Calculated properties

Compound, Case, Method, Remark, Result
gallium phosphide, "Caᵢ defect, in the lowest form on its migration path", DFT (PBEsol), not checked against measurements, "relaxation volume of the defect with charge +2, electron chemical potential at the VBM 26.3 Å^3; Ω_rel for q = +2 with E_F at the conduction-band minimum 19.6 Å^3"
zinc telluride, "V_{Zn} defect, in its lowest form at each charge", DD-r2SCAN, the spin is unsure; not checked against measurements, "V_rel (q = 0) 0.1 Å^3; min. slope of formation energy vs. (001) biaxial tensile strain across orientational variants of the defect, charge 0 -33 meV/%; upper bound over defect orientations of the formation energy change per unit tensile biaxial strain in the (001) plane, defect charge 0 66 meV/%; strain sensitivity of the defect formation energy under [110] uniaxial tensile stress, signed minimum over orientations (q = 0) -17 meV/%; strain derivative of the defect formation energy for uniaxial stress along [110] (tensile strain positive), charge state 0, maximum over defect orientations 63 meV/%"